Simulation summary

crystal  case  theory  remark  result
bismuth at the Σ5 (001) twist grain boundary in body-centered cubic molybdenum  solute coverage of one atom per 0.99 nm²  r2SCAN  not checked against measurements  free-surface segregation energy from a substitutional site in bulk Mo (negative if bound) (solute left where the cleavage finds it) -3.70 eV
Zr at the coincidence interface of Mo(110) with N-terminated TiN(111)  one solute atom per 0.98 nm², matched at 14:13 surface cells, rotated by 0.8°, TiN strained by 0.2% and -2.7%  r2SCAN  not checked against measurements; an idealized interface, with no sites tried inside the TiN; the fracture surfaces are metastable  free-surface segregation energy from a substitutional site in bulk Mo (negative if bound) (solute on the TiN fracture surface) -4.34 eV